DFT results

crystal  symmetry  system  functional  result
Pt4Pd3In  I4/mmm  -  r2SCAN  wavenumber of the lowest-lying optical phonon at the Brillouin zone centre (negative if imaginary) 69.51 cm-1
RuCu2Al4  I4/mmm  -  MACE-MPA-0 (machine-learned potential)  wavenumber of the lowest-lying optical phonon at the Brillouin zone centre (negative if imaginary) 52.82 cm-1
La2GaTe  P4/mmm  -  HISS  wavenumber of the lowest-lying optical phonon at the Brillouin zone centre (negative if imaginary) 63.80 cm-1
HfS2  Pca21  -  r2SCAN  wavenumber of the lowest-lying optical phonon at the Brillouin zone centre (negative if imaginary) 70.87 cm-1
Mo2C  P-31m  -  PET-OMAD-S (machine-learned potential)  wavenumber of the lowest-lying optical phonon at the Brillouin zone centre (negative if imaginary) 144.3 cm-1
BaSnS2  Pm  -  PBEsol  wavenumber of the lowest-lying optical phonon at the Brillouin zone centre (negative if imaginary) 63.73 cm-1
Co2NiAl3  C2/m  -1.5% biaxial strain in the (001) plane  HSE06  wavenumber of the lowest-lying optical phonon at the Brillouin zone centre (negative if imaginary) 179.2 cm-1
Zr2SSeTe2  P3m1  at 1.5 GPa  rVV10  wavenumber of the lowest-lying optical phonon at the Brillouin zone centre (negative if imaginary) 29.50 cm-1
YNiB2  Amm2  +1.5% uniaxial strain along [100]  r2SCAN  wavenumber of the lowest-lying optical phonon at the Brillouin zone centre (negative if imaginary) 143.1 cm-1
KLa2NbO6  C2/m  -1.5% biaxial strain in the (010) plane  PBEsol  wavenumber of the lowest-lying optical phonon at the Brillouin zone centre (negative if imaginary) 96.71 cm-1
In2GaAl3N6  P3m1  -  r2SCAN  wavenumber of the lowest-lying optical phonon at the Brillouin zone centre (negative if imaginary) 60.16 cm-1; lattice thermal conductivity (κxx + κyy + κzz)/3 at room temperature 69.91 W/(m·K); in-plane (⊥ c) lattice thermal conductivity at room temperature 91.52 W/(m·K); average lattice thermal conductivity of the isotopically pure crystal at room temperature 72.61 W/(m·K)
LaAuZnP2  P3m1  -  HSE06  wavenumber of the lowest-lying optical phonon at the Brillouin zone centre (negative if imaginary) 57.35 cm-1